Si(100)-(2×1), with one H on each dimer atom, etch step (*Ge)(*Si)(*SiH)SiH + H2O2(g) → (*Ge)(*SiH)SiH(OH) + *Si(OH) (H2O2 breaking the Si-Si back bond; Ge in place of one of the site's Si neighbours), 1.18 nm² cell | r2SCAN+rVV10 (remark: not checked against measurements) | E_ads before reaction (negative = bound): -0.30 eV | ΔE_rxn (separated reactants → product): -4.20 eV